Simulation summary

| Formula | System | Theory | Remark | E_act vs. separately adsorbed reactants [eV] |
|---|---|---|---|---|
| conversion of RuCl4* + SiCl3* to RuCl3* + SiCl4* on the Ru/Si-terminated (110) slab of RuSi in its CsCl-type phase | - | RPBE//rev-vdW-DF2 | the barrier may be too low, as DFT didn't follow the whole path; only an estimate, as no saddle converged | 1.62 |
| the reaction N2H4* + Cl* → NH2NH* + HCl* on Mo(111) | - | r²SCAN+rVV10//rev-vdW-DF2 | the same calculation in rev-vdW-DF2 missed its lab check; freeing the products takes more than this barrier; a reactant or product has no intact minimum | 1.46 |
| reaction AlI* + H* → Al* + HI* on Al/Sc-terminated Al3Sc(111) | - | optB88-vdW//rev-vdW-DF2 | the same calculation in rev-vdW-DF2 missed its lab check; only an estimate, as no saddle converged | 2.23 |
| reaction cod* + O* → cyclo[CCH2CH2CHCHCH2CH2CH]* + OH* on Ir(111) | cod: 1,5-cyclooctadiene | RPBE//rev-vdW-DF2 | - | 1.02 |
| the reaction RhCl3* + Si* → RhCl2* + SiCl* on Si-terminated MnP-type RhSi(011) (axes b < a < c) | - | rev-vdW-DF2 | this method missed its lab check; the saddle has no imaginary mode on a rigid slab; the barrier may be too low, as DFT didn't follow the whole path | 0.21 |
| the reaction Zn(C2H5)* + H* → Zn* + C2H6* on Ru(0001) | - | rev-vdW-DF2 | this method missed its lab check | 1.32 |
| conversion of adsorbed CH2C(O)CHC(CH2)O and adsorbed oxygen into adsorbed CH2C(O)CHC(CH)O and adsorbed OH on Rh(111) | - | optB88-vdW//rev-vdW-DF2 | the same calculation in rev-vdW-DF2 missed its lab check | 1.75 |
| reaction Ni(iPr-dad)2* + O* → Ni(CH3CH(CH3)NCHCHNC(CH3)CH3)(iPr-dad)* + OH* on Ni(111) | iPr-dad: 1,4-diisopropyl-1,4-diazabutadiene | RPBE//rev-vdW-DF2 | a lower minimum lies just before the saddle | 0.97 |
| reaction HCl* + O* → OH* + Cl* on Si-terminated hexagonal MoSi2(10-11) | - | rev-vdW-DF2 | this method missed its lab check | 0.25 |
| *Al(N(CH3)2)3 + *RhF6 → *Al(N(CH3)2)3F + *RhF5 step over the Al–Rh-terminated RhAl (110) facet | - | r²SCAN+rVV10//rev-vdW-DF2 | the same calculation in rev-vdW-DF2 missed its lab check; the path may rise further; a lower minimum lies just before the saddle; only an estimate, as no saddle converged; further bonds break past the saddle; the top lies below the separated reactants or products | -1.41 |
| conversion of adsorbed WHCl4 and adsorbed hydrogen into adsorbed WCl4 and adsorbed H2 on W(110) | - | r²SCAN+rVV10//rev-vdW-DF2 | the same calculation in rev-vdW-DF2 missed its lab check; only an estimate, as no saddle converged | 1.36 |
| reaction TiBr4* + Si* → TiBr3* + SiBr* on Si-terminated C49-TiSi2(021) (axes a < c < b) | - | RPBE//rev-vdW-DF2 | the path may rise further; only an estimate, as no saddle converged | 0.27 |
| formation of Ta(NH)Br3* and HBr* from Ta(NH)Br4* and H* on the nitrogen-terminated (10-11) facet of ε-TaN | - | RPBE//rev-vdW-DF2 | only an estimate, as no saddle converged; the top lies below the separated reactants or products | 1.61 |
| cyclo[C(O)CH2CHCHCHCH2CH2CH]* + O* → cyclo[C(O)CH2CHCHCHCHCH2CH]* + OH* on Cu(111) | - | RPBE//rev-vdW-DF2 | - | 0.55 |